{"compound": "barium titanium iridium oxide Ba2TiIrO6", "space_group": "Fm-3m", "system": "(111) face, a half layer of Ir termination above BaO3", "method": "r²SCAN", "Ir magnetic moment (topmost sites, within atomic spheres) [μB]": 0.32}
{"compound": "barium tin oxide BaSn3O4", "space_group": "P-62c", "system": "(11-20) face, a half layer of Sn termination above Sn, a half layer of O, O, a half layer of Sn and BaO, from the bulk band edges", "method": "HSE06", "ionization potential (IP) [eV]": 5.42}
{"compound": "calcium platinum oxide Ca4PtO6", "space_group": "R-3c", "system": "(10-11) face, O termination above 2 Ca, from the bulk band edges", "method": "HSE06", "ionization potential (IP) [eV]": 4.42}
{"compound": "barium manganese tungsten oxide Ba3Mn2WO9", "space_group": "P-3m1", "system": "(10-10) face, a half layer of O termination above BaMnO, 2 O and BaWO", "method": "r²SCAN", "work function [eV]": 3.95}
{"compound": "Ba2TiS4", "space_group": "P21/m", "system": "interstitial Ba", "method": "r2SCAN+rVV10 with HSE06 band edges", "remark": "further charges may be stable", "zero-phonon energy for hole capture at a centre of charge +1 [eV]": 2.46, "Franck–Condon relaxation energy on hole trapping by the +1 charge state [eV]": 0.48, "average phonon energy for hole capture in charge state +1 [meV]": 34, "S (Huang–Rhys, lower bound) for h⁺ capture at q = +1": 14.0, "classical barrier for nonradiative hole capture in charge state +1 [eV]": 2.05, "luminescence peak if a centre of charge +1 captures a hole radiatively [eV]": 1.98}
{"compound": "CaSi(BO3)2", "space_group": "R-3", "system": "Ho_Ca", "method": "r2SCAN with HSE06 band edges", "remark": "4f levels left out", "(0/+) thermodynamic transition level above the valence band edge [eV]": 6.69, "donor ionization energy (0/+) [eV]": 1.16, "acceptor ionization energy (−/0) [eV]": 6.78, "(−/0) thermodynamic transition level below the conduction band edge [eV]": 1.07, "(2−/−) thermodynamic transition level above the valence band edge [eV]": 7.24, "(2−/−) thermodynamic transition level below the conduction band edge [eV]": 0.61}
{"compound": "InSb2S4Cl", "space_group": "C2/m", "system": "Va_In", "method": "r2SCAN+rVV10 with HSE06 band edges", "remark": "further charges may be stable", "ZPL energy for electron capture by the +2 charge state [eV]": 1.49, "relaxation energy for electron capture in charge state +2 [eV]": 0.72, "avg. phonon energy (e⁻ capture at q = +2) [meV]": 25, "lower bound on the Huang–Rhys factor S for electron capture in charge state +2": 29.2, "classical barrier height Eb for radiationless electron capture at defect charge +2 [eV]": 0.21, "emission maximum assuming radiative electron capture by a center of charge +2 [eV]": 0.77}
{"compound": "alumina (Al2O3)", "system": "carbon–vacancy pair moving on the oxygen sublattice, θ-phase, 2- charge state", "method": "r²SCAN", "remark": "At the highest saddle the closed shell isn't the lowest electronic state; this method missed its lab check", "E_mig for diffusion along [0 1 0] [eV]": 4.02}
{"compound": "yttrium fluoroselenide (YSeF)", "space_group": "P2_1/m", "system": "F_i, growth conditions giving the lowest defect formation energy", "method": "r2SCAN with HSE06 band edges", "remark": "further charges may be stable", "defect formation energy at mid-gap [eV]": 1.22}
{"compound": "calcium yttrium oxide CaY2O4", "space_group": "Cmcm", "system": "Ca_Y", "method": "HSE06", "remark": "further charges may be stable", "(0/+) thermodynamic transition level above the valence band edge [eV]": 0.33, "donor ionization energy (0/+) [eV]": 4.39, "acceptor ionization energy (−/0) [eV]": 0.60, "(−/0) thermodynamic transition level below the conduction band edge [eV]": 4.12}
{"compound": "zinc-blende beryllium sulfide", "space_group": "F-43m", "system": "Va_Be", "method": "r2SCAN with HSE06 band edges", "ZPL energy for electron capture by the -1 charge state [eV]": 1.93, "relaxation energy for electron capture in charge state -1 [eV]": 0.39, "avg. phonon energy (e⁻ capture at q = -1) [meV]": 68, "lower bound on the Huang–Rhys factor S for electron capture in charge state -1": 5.7, "classical barrier height Eb for radiationless electron capture at defect charge -1 [eV]": 1.53, "emission maximum assuming radiative electron capture by a center of charge -1 [eV]": 1.54}
{"compound": "tungstenite (tungsten disulfide)", "space_group": "P6_3/mmc", "system": "Si_W, growth conditions giving the lowest defect formation energy", "method": "r2SCAN+rVV10 with HSE06 band edges", "charge-state +1 formation energy (EF at the VB maximum) [eV]": 4.25, "charge-state 0 formation energy (EF at the VB maximum) [eV]": 3.92, "charge-state -1 formation energy (EF at the VB maximum) [eV]": 4.22, "charge-state -2 formation energy (EF at the VB maximum) [eV]": 5.10}
{"compound": "6H-ZnS", "space_group": "P63mc", "system": "S on Zn's site, site 2a at 0 0 0", "method": "DD-RSH-CAM", "(2−/−) thermodynamic transition level above the valence band edge [eV]": 2.76, "(2−/−) thermodynamic transition level below the conduction band edge [eV]": 1.35}
{"compound": "IGZO (InGaZnO4)", "space_group": "P2/m", "system": "(Hf_In–Si_Ga) defect complex, chemically ordered alloy", "method": "HSE06", "μ_spin(q = +2) [μB]": 0}
{"compound": "mercury zinc sulfide Hg2ZnS3", "space_group": "Cmc2_1", "system": "(010) face, S termination above Hg2ZnS2, from the bulk band edges", "method": "HSE06", "E_vac − E_CBM [eV]": 5.09}
{"compound": "InAlN2", "space_group": "Pna21", "system": "(100) surface, ending in InN over Al, from the bulk band edges", "method": "r²SCAN", "ionization potential (IP) [eV]": 5.84}
{"compound": "plutonium monosulfide (PuS)", "space_group": "R-3m", "system": "(10-11) face, a half layer of S termination above Pu", "method": "r²SCAN", "perpendicular relaxation of the outermost sulfur atoms away from the slab's central plane [Å]": -0.07}
{"compound": "bixbyite indium oxide", "space_group": "Ia-3", "system": "(C_O–Mg_In) defect complex", "method": "HSE06", "remark": "C_O–Mg_In(+3) has rearranged away from the named sites", "metastable (3+/4+) thermodynamic transition level above the valence band edge [eV]": 1.62, "metastable (3+/4+) thermodynamic transition level below the conduction band edge [eV]": 0.98}
{"compound": "lead indium sulfide PbIn2S4", "space_group": "Pnma", "system": "(100) face, Pb termination above S", "method": "r²SCAN", "E_surf [J m⁻²]": 0.40}
{"compound": "quartz (silica)", "space_group": "P3_221", "system": "(As_Si–Va_O) defect complex", "method": "PBE0", "Eb for (As_Si-Va_O)⁰ formed from As_Si⁰ + Va_O⁰ (positive means attraction) [eV]": 2.25, "Eb for (As_Si-Va_O)⁻ formed from As_Si⁻ + Va_O⁰ (positive means attraction) [eV]": 1.19}
{"compound": "Sr2Cu3O4Cl2(103)", "space_group": "I4/mmm", "system": "O2Cl termination above Sr, from the bulk band edges", "method": "r²SCAN", "ionization potential (IP) [eV]": 4.68}
{"compound": "TaI2Cl3", "space_group": "P-1", "system": "W_Ta", "method": "HSE06", "(0/+) thermodynamic transition level above the valence band edge [eV]": 0.53, "donor ionization energy (0/+) [eV]": 1.92, "acceptor ionization energy (−/0) [eV]": 1.96, "(−/0) thermodynamic transition level below the conduction band edge [eV]": 0.49}
{"compound": "barium aluminum selenide BaAl4Se7", "space_group": "Pc", "method": "r2SCAN+rVV10", "E_f [eV/atom]": -1.29}
{"compound": "La3Mo4O16F", "space_group": "P-1", "system": "F vacancy", "method": "r2SCAN with HSE06 band edges", "remark": "further charges may be stable", "no. of unpaired e⁻ (charge +1)": 0.00, "no. of unpaired e⁻ (charge 0)": 1}
{"compound": "indium germanate (In2Ge2O7)", "space_group": "Fd-3m", "system": "Sn_In", "method": "HSE06", "remark": "further charges may be stable", "(0/+) thermodynamic transition level above the valence band edge [eV]": 3.09, "donor ionization energy (0/+) [eV]": 0.00}
{"compound": "zircon-type hafnium silicate", "system": "(Al_Si–N_O) defect complex", "method": "HSE06", "Eb for (Al_Si-N_O)³⁺ formed from Al_Si⁻ + N_O⁴⁺ (positive means attraction) [eV]": 4.05, "Eb for (Al_Si-N_O)⁻ formed from Al_Si⁻ + N_O⁰ (positive means attraction) [eV]": -0.26, "Eb for (Al_Si-N_O)²⁻ formed from Al_Si⁻ + N_O⁻ (positive means attraction) [eV]": -1.03}
{"compound": "m-hafnium oxide", "system": "N_i", "method": "r²SCAN", "remark": "N_i(-3) can rearrange into a lower defect; the host may rearrange around N_i(-3); N_i can rearrange into a lower defect", "metastable (3−/2−) thermodynamic transition level above the valence band edge [eV]": 2.33}
{"compound": "chromium vanadium sulfide CrVS4", "space_group": "C2", "method": "r2SCAN+rVV10", "magnetization [T]": 0.31}
{"compound": "beta-HgS", "space_group": "F-43m", "system": "P on S's site", "method": "r2SCAN+rVV10 with HSE06 band edges", "remark": "further charges may be stable", "(+/2+) thermodynamic transition level above the valence band edge [eV]": 0.18, "(+/2+) thermodynamic transition level below the conduction band edge [eV]": 0.22, "(−/+) thermodynamic transition level above the valence band edge [eV]": 0.30, "(−/+) thermodynamic transition level below the conduction band edge [eV]": 0.09}
{"compound": "calcium thiocyanate (Ca(SCN)2)", "space_group": "C2/c", "system": "F_S", "method": "r2SCAN with HSE06 band edges", "remark": "further charges may be stable", "(−/+) thermodynamic transition level above the valence band edge [eV]": 0.88, "(−/+) thermodynamic transition level below the conduction band edge [eV]": 3.72}
{"compound": "barium iridium silicide BaIr2Si9", "space_group": "C2/c", "system": "(001) face, Si termination above 2 Si", "method": "r²SCAN", "perpendicular relaxation of the outermost silicon atoms away from the slab's central plane [Å]": -0.10}
{"compound": "Y-Ag compound YAg2", "space_group": "I4/mmm", "system": "Va_Ag⁰, Ag-rich regime", "method": "r²SCAN", "formation energy of the unrelaxed defect [eV]": 1.27, "Δμ_tot [μB]": 0.0}